{"formula": "clean α-Al2O3(1-102)", "case": "surface Al atom (bonded to 5 O; 0.4 Å below the surface's top heavy atom; one of 10 alike)", "xc": "HSE06 ΔSCF on r2SCAN+rVV10 geometries", "Al 2p3/2 CLS relative to the substrate component [eV]": 0.42}
{"formula": "AlN(0001), with three F for every four top Al atoms", "case": "surface Al atom (bonded to F and 3 N; 1.7 Å below the adsorbate-free surface's top heavy atom; one of 4 alike) beside reacted SiCl4 (split into Cl3Si (on F) and Cl (on Al)), coverage 1.00 per nm²", "xc": "r2SCAN ΔSCF on r2SCAN+rVV10 geometries", "remark": "its lab check passed, but had no case like this; the slab has an unscreened polarization field; the slab's own field lowers the top's lines by roughly 0.55 eV against the substrate's; other products may be lower", "Al 2p3/2 CLS relative to the substrate component [eV]": -0.33, "initial-state component of the Al 2p3/2 binding energy shift with respect to the substrate line [eV]": -0.74}
{"formula": "clean RuAl(110)", "case": "surface Al atom (bonded to 6 Ru and 3 Al, and to Cl of the adsorbate; level with the adsorbate-free surface's top heavy atom) beside reacted HCl (split into Cl (on Al and Ru) and H (on Ru)), at a coverage of 1.00/nm²", "xc": "r2SCAN ΔSCF on r2SCAN+rVV10 geometries", "remark": "its lab check passed, but had no case like this; other products may be lower", "Al 2p3/2 CLS relative to the substrate component [eV]": 0.67, "initial-state component of the Al 2p3/2 binding energy shift with respect to the substrate line [eV]": 0.81, "final-state component of the Al 2p3/2 CLS (referenced to the substrate line) [eV]": -0.14}